Cu<sub>2</sub>C<sub>3</sub>S<sub>3</sub> (No. 2), Be at the Cu position (BeCu) (site 2 of 3), site fraction 1/8 by r2SCAN => ΔE<sub>sub</sub> -0.49 eV
ordered W<sub>0.5</sub>Mo<sub>0.5</sub>Ge<sub>2</sub>, (110)-oriented film, thickness ~9 Å, Ti replacing the outermost Mo atoms by HSE12 => electronic DOS in a window of about ±0.2 eV centered on the Fermi energy 0.367 states/eV per atom
Sc<sub>4</sub>SnC<sub>2</sub>Sb (No. 187) by SOGGA11 => electronic DOS in a window of about ±0.4 eV centered on the Fermi energy 0.341 states/eV per atom
La<sub>5</sub>YIn<sub>6</sub> (No. 71) by PET-OMat-S (machine-learned potential) => G<sub>H</sub> 13.06 GPa, VRH Young's modulus 35.92 GPa, Poisson's ratio (Voigt–Reuss–Hill average) 0.376, aggregate compressional wave velocity V<sub>P</sub> 3.118 km/s, aggregate shear-wave velocity V<sub>S</sub> 1.392 km/s, Debye temperature from elastic wave velocities 150.1 K